Computed values

[r²SCAN] InGaZnO4 in a low-density amorphous state at 5.24 g/cm³, Ga atom (neighbours O at 1.82, 1.85 and 1.93 Å; H at 1.55 Å; nearest metal In at 3.00 Å; 1.55 Å from the defect) at an O vacancy holding two H (charge 0; as two H on metals; the missing O was bonded to 2 Ga and 1 Zn; nearest metals Ga at 1.9 Å, Zn at 2.1 Å, Ga at 2.2 Å, In at 3.4 Å and Ga at 3.7 Å) (remark: such values missed their lab check; a learned potential made the glass): ⁷¹Ga quadrupolar coupling constant C_Q = 26.5 MHz, asymmetry parameter of the nuclear quadrupole interaction = 0.76
[HSE06] tetragonal PbTiO3 (P4mm), Hf on Ti's site: nearest-neighbor Hf-O distance (charge state 0) = 1.92 angstrom, distance of the Hf atom from the lattice site, charge 0 = 0.04 angstrom